First-principles data

r²SCAN+rVV10 gives the band of the skeletal bend at CH bonded to two C and Hf (the lower in wavenumber of 2 such; 4 modes per cell) at the reacting site before the step O-Hf(C5H5)2Cl* + H2O → O-Hf(C5H5)2(OH)* + HCl (earlier: HfCp2Cl2 binds at O-H and loses Cl as HCl) on OH-terminated α-cristobalite SiO₂(101) with 4.9 single Si-OH groups per nm² (A_cell = 1.6 nm²) (remark: such values missed their lab check in r2SCAN+rVV10) an intensity-weighted centroid of the harmonic frequencies of 627 cm-1 and a harmonic freq. (deuterated, H → D) of 554 cm-1.